Simulation summary

MoVTiB₇ (space group P2/m, No. 10); r2SCAN; density 5.23 g/cm³; energy above competing phases 64 meV/atom; cohesive energy 6.47 eV/atom; states at Fermi level 0.23 per eV per atom
Ce₂LaCsBr₁₀ (space group I4/mmm, No. 139); r2SCAN+U; shear modulus 14 GPa; Young's modulus 38 GPa
BeBrCl (space group Cmc2₁, No. 36); HSE06+D3; volume 21.9 Å³/atom
Zn₈Ni₉La₂ (space group R-3m, No. 166); r2SCAN; net magnetic moment 0.00 μB/atom